First-principles data

[r2SCAN ΔSCF on r2SCAN+rVV10 geometries] bare AlN(10-10), N atom (bonded to 2 C and Si, and to Al of the surface; one of 2 alike) of intact adsorbed SiH(NMe2)3, coverage 1.08 per nm² (remark: its lab check passed, but had no case like this; at best metastable, as a reacted form is lower): N 1s binding energy (referenced to the vacuum level of the adsorbate-free surface, calibrated to one measured line) = 405.46 eV, EB(N 1s) − EB(substrate N 1s) = 4.35 eV, initial-state N 1s chemical shift referenced to the substrate signal = 3.76 eV, core-hole screening contribution to the N 1s BE shift relative to the substrate signal = 0.59 eV